formula, system, theory, remark, Ru-O distance in the transition state (breaking bond) [Å], magnitude of the transition state's imaginary frequency (rigid slab) [cm-1], net Bader charge on the adsorbate in the transition state [e], zero-point correction to the forward barrier [eV]
surface reaction Ru(acac)2(CO)2* -> Ru(acac)(CO)2* + acac* on the (10-15) surface of Ru precovered with 5.9 Al per nm², "1.69 nm² cell, acac: acetylacetonate", rev-vdW-DF2, "the barrier may be too high, as the path starts above the reactants' lowest state; an earlier saddle may be higher", 2.50, 31, -3.38, 0.00
reaction Ru(acac)(CO)2* → Ru(CO)2* + acac* on Al/Ru-terminated RuAl(110), acac: acetylacetonate, rev-vdW-DF2, DFT didn't follow the whole path, 2.11, 103, -1.87, -0.02